First-principles data

## Ni3Cu3S8 (R-3m)
r2SCAN meta-GGA results
remark: metallic, and in good metals electrons carry most of the heat
bulk-to-shear modulus ratio: 3.05
longitudinal sound velocity: 5.72 km s⁻¹
S-wave velocity V_S: 2.73 km s⁻¹
average sound speed v_avg: 3.07 km s⁻¹
T_Debye: 365 K
κ_L,min: 0.99 W/(m K)

## C5H4N2O5Pb (P2_1/c)
r²SCAN+rVV10 results
bulk-to-shear modulus ratio: 3.13
longitudinal sound velocity: 3.99 km s⁻¹
S-wave velocity V_S: 1.89 km s⁻¹
average sound speed v_avg: 2.12 km s⁻¹
T_Debye: 294 K
κ_L,min: 0.93 W/(m K)

## YbCo2Si2 (I4/mmm)
r2SCAN meta-GGA results
remark: metallic, and in good metals electrons carry most of the heat
bulk-to-shear modulus ratio: 1.37
longitudinal sound velocity: 5.87 km s⁻¹
S-wave velocity V_S: 3.57 km s⁻¹
average sound speed v_avg: 3.94 km s⁻¹
T_Debye: 484 K
κ_L,min: 1.2 W/(m K)

## AlGa2N3 (Imm2)
r2SCAN meta-GGA results
bulk-to-shear modulus ratio: 1.70
longitudinal sound velocity: 8.30 km s⁻¹
S-wave velocity V_S: 4.77 km s⁻¹
average sound speed v_avg: 5.29 km s⁻¹
T_Debye: 708 K
κ_L,min: 2.0 W/(m K)

## UCa3O6 (P2_1/c)
r2SCAN meta-GGA results
bulk-to-shear modulus ratio: 2.13
longitudinal sound velocity: 5.85 km s⁻¹
S-wave velocity V_S: 3.14 km s⁻¹
average sound speed v_avg: 3.51 km s⁻¹
T_Debye: 432 K
κ_L,min: 1.2 W/(m K)

## Pd2PrSi2 (I4/mmm)
r2SCAN meta-GGA results
remark: metallic, and in good metals electrons carry most of the heat
bulk-to-shear modulus ratio: 2.14
longitudinal sound velocity: 5.34 km s⁻¹
S-wave velocity V_S: 2.86 km s⁻¹
average sound speed v_avg: 3.20 km s⁻¹
T_Debye: 364 K
κ_L,min: 0.90 W/(m K)

## In3Pt2PdZr3 (P-62m)
r2SCAN meta-GGA results
remark: metallic, and in good metals electrons carry most of the heat
bulk-to-shear modulus ratio: 2.33
longitudinal sound velocity: 4.68 km s⁻¹
S-wave velocity V_S: 2.44 km s⁻¹
average sound speed v_avg: 2.73 km s⁻¹
T_Debye: 303 K
κ_L,min: 0.74 W/(m K)

## AlZn4Ag5 (P4/mmm)
r2SCAN meta-GGA results
remark: metallic, and in good metals electrons carry most of the heat
bulk-to-shear modulus ratio: 4.28
longitudinal sound velocity: 4.03 km s⁻¹
S-wave velocity V_S: 1.70 km s⁻¹
average sound speed v_avg: 1.92 km s⁻¹
T_Debye: 229 K
κ_L,min: 0.66 W/(m K)

## AlAu2Te3 (Cc)
r²SCAN+rVV10 results
remark: metallic, and in good metals electrons carry most of the heat
bulk-to-shear modulus ratio: 4.53
longitudinal sound velocity: 3.21 km s⁻¹
S-wave velocity V_S: 1.33 km s⁻¹
average sound speed v_avg: 1.50 km s⁻¹
T_Debye: 145 K
κ_L,min: 0.34 W/(m K)

## Au2Nb3N (P4_132)
r2SCAN meta-GGA results
remark: metallic, and in good metals electrons carry most of the heat
bulk-to-shear modulus ratio: 2.37
longitudinal sound velocity: 5.33 km s⁻¹
S-wave velocity V_S: 2.77 km s⁻¹
average sound speed v_avg: 3.10 km s⁻¹
T_Debye: 374 K
κ_L,min: 0.99 W/(m K)

## AgNb3 (Cmmm)
r2SCAN meta-GGA results
remark: metallic, and in good metals electrons carry most of the heat
bulk-to-shear modulus ratio: 3.06
longitudinal sound velocity: 4.97 km s⁻¹
S-wave velocity V_S: 2.37 km s⁻¹
average sound speed v_avg: 2.67 km s⁻¹
T_Debye: 305 K
κ_L,min: 0.79 W/(m K)

## Ag2Mg10La (Fmmm)
r2SCAN meta-GGA results
remark: metallic, and in good metals electrons carry most of the heat
bulk-to-shear modulus ratio: 1.74
longitudinal sound velocity: 4.94 km s⁻¹
S-wave velocity V_S: 2.82 km s⁻¹
average sound speed v_avg: 3.13 km s⁻¹
T_Debye: 330 K
κ_L,min: 0.74 W/(m K)

## V4Sn2CN (P-3m1)
r2SCAN meta-GGA results
remark: metallic, and in good metals electrons carry most of the heat
bulk-to-shear modulus ratio: 2.01
longitudinal sound velocity: 5.79 km s⁻¹
S-wave velocity V_S: 3.16 km s⁻¹
average sound speed v_avg: 3.53 km s⁻¹
T_Debye: 440 K
κ_L,min: 1.2 W/(m K)

## CaBaGe (Pnma)
r2SCAN meta-GGA results
bulk-to-shear modulus ratio: 1.64
longitudinal sound velocity: 3.76 km s⁻¹
S-wave velocity V_S: 2.18 km s⁻¹
average sound speed v_avg: 2.42 km s⁻¹
T_Debye: 224 K
κ_L,min: 0.44 W/(m K)

## Au4AgBa5 (P4/mmm)
r2SCAN meta-GGA results
remark: metallic, and in good metals electrons carry most of the heat
bulk-to-shear modulus ratio: 2.44
longitudinal sound velocity: 2.54 km s⁻¹
S-wave velocity V_S: 1.31 km s⁻¹
average sound speed v_avg: 1.47 km s⁻¹
T_Debye: 137 K
κ_L,min: 0.28 W/(m K)

## InPdRhZr (F-43m)
r2SCAN meta-GGA results
remark: metallic, and in good metals electrons carry most of the heat
bulk-to-shear modulus ratio: 4.49
longitudinal sound velocity: 4.66 km s⁻¹
S-wave velocity V_S: 1.93 km s⁻¹
average sound speed v_avg: 2.18 km s⁻¹
T_Debye: 251 K
κ_L,min: 0.71 W/(m K)

## Ga3Ir2La2 (C2/m)
r2SCAN meta-GGA results
remark: metallic, and in good metals electrons carry most of the heat
bulk-to-shear modulus ratio: 2.99
longitudinal sound velocity: 3.94 km s⁻¹
S-wave velocity V_S: 1.89 km s⁻¹
average sound speed v_avg: 2.13 km s⁻¹
T_Debye: 231 K
κ_L,min: 0.57 W/(m K)

## Ca7Sr2 (P-31m)
r2SCAN meta-GGA results
remark: metallic, and in good metals electrons carry most of the heat
bulk-to-shear modulus ratio: 2.03
longitudinal sound velocity: 3.81 km s⁻¹
S-wave velocity V_S: 2.08 km s⁻¹
average sound speed v_avg: 2.32 km s⁻¹
T_Debye: 193 K
κ_L,min: 0.35 W/(m K)

## RuBa3O7 (P4/mbm)
r2SCAN meta-GGA results
bulk-to-shear modulus ratio: 2.54
longitudinal sound velocity: 4.59 km s⁻¹
S-wave velocity V_S: 2.33 km s⁻¹
average sound speed v_avg: 2.61 km s⁻¹
T_Debye: 311 K
κ_L,min: 0.82 W/(m K)

## RuFeTaGe (F-43m)
r2SCAN meta-GGA results
remark: metallic, and in good metals electrons carry most of the heat
bulk-to-shear modulus ratio: 3.19
longitudinal sound velocity: 5.10 km s⁻¹
S-wave velocity V_S: 2.40 km s⁻¹
average sound speed v_avg: 2.70 km s⁻¹
T_Debye: 333 K
κ_L,min: 0.95 W/(m K)

## Mg4ScLa5 (P4/mmm)
r2SCAN meta-GGA results
remark: metallic, and in good metals electrons carry most of the heat
bulk-to-shear modulus ratio: 1.77
longitudinal sound velocity: 3.70 km s⁻¹
S-wave velocity V_S: 2.10 km s⁻¹
average sound speed v_avg: 2.34 km s⁻¹
T_Debye: 220 K
κ_L,min: 0.44 W/(m K)

## PdIr2YB (P4/mmm)
r2SCAN meta-GGA results
remark: metallic, and in good metals electrons carry most of the heat
bulk-to-shear modulus ratio: 2.58
longitudinal sound velocity: 4.90 km s⁻¹
S-wave velocity V_S: 2.47 km s⁻¹
average sound speed v_avg: 2.77 km s⁻¹
T_Debye: 334 K
κ_L,min: 0.90 W/(m K)

## AgBi6O4(PO4)4 (P-1)
r2SCAN meta-GGA results
bulk-to-shear modulus ratio: 1.89
longitudinal sound velocity: 4.04 km s⁻¹
S-wave velocity V_S: 2.25 km s⁻¹
average sound speed v_avg: 2.50 km s⁻¹
T_Debye: 313 K
κ_L,min: 0.84 W/(m K)

## CaYMg14 (P-6m2)
r2SCAN meta-GGA results
remark: metallic, and in good metals electrons carry most of the heat
bulk-to-shear modulus ratio: 4.04
longitudinal sound velocity: 4.97 km s⁻¹
S-wave velocity V_S: 2.15 km s⁻¹
average sound speed v_avg: 2.42 km s⁻¹
T_Debye: 248 K
κ_L,min: 0.61 W/(m K)